crystal	symmetry	case	method	E_form [eV/atom]
MoLiO2	I4_1/amd	-	r2SCAN+U	-2.1
MoO(PO4)	P4/n	-	r2SCAN+U	-2.3
HfFeMnCaO6	P2_1	-	r2SCAN meta-GGA	-2.7
FeScRuO5	C2/m	-	r2SCAN+U	-2.2
Bi2GaZr5	Cmcm	-	r2SCAN+rVV10	-0.5
ZnAl2Si2	Cmcm	-	r2SCAN meta-GGA	0.0
IrLaCl	P-3m1	-	r2SCAN meta-GGA	-1.7
Ca3Fe4Cu2As6	C2/m	-	r2SCAN meta-GGA	-0.6
ordered In0.5Ga1.5Se3	P1	-	r2SCAN+rVV10	-0.7
NiAs2S4	C2/m	-	r2SCAN+rVV10	-0.2
La4As3	I-43d	-	r2SCAN meta-GGA	-1.5
Re3Mo5O24	P1	-	r2SCAN+U	-1.9
Co2CaP2	P-3m1	-	r2SCAN meta-GGA	-0.8
Cd2Na2OTe2	I4/mmm	-	r2SCAN meta-GGA	-1.0
ZrMo2O6	Pbcn	-	r2SCAN meta-GGA	-2.6
Y2Be2[B2O6(OH)](OH)3	P21	-	r2SCAN+rVV10	-2.6
MnNb7Se14	P-6	-	r2SCAN+rVV10	-1.0
Al4MnO8	P2_1/c	-	HSE06 hybrid DFT	-2.8
Cr3TeSe2	Cmcm	-	r2SCAN+rVV10	-0.6
Co2Zr2TaN5	P1	-	r2SCAN+rVV10	-1.2
Mg2Cu2O3	P222	-	r2SCAN meta-GGA	-1.9
NiZrWN4	P4122	no spin	r2SCAN meta-GGA	-0.6
Ni2SiO5	P-1	-	r2SCAN+U	-1.7
IrCr2Se5	C2/m	-	r2SCAN+rVV10	-0.6